Calculated properties

Mo3NbTa2 (P4/mmm), point defect Mo(Nb)[0], relative to the pure elements, supercell of 24 atoms | HSE06 hybrid DFT (remark: doubtful: it includes the strain energy of another functional's geometry) | formation energy E_f 0.0 eV
InGa5As5Sb (Pm), neutral Ga vacancy (site 5 of 5), 24-atom cell, from the pure elements | HSE06 hybrid DFT (remark: doubtful: it includes the strain energy of another functional's geometry) | formation energy E_f 3.1 eV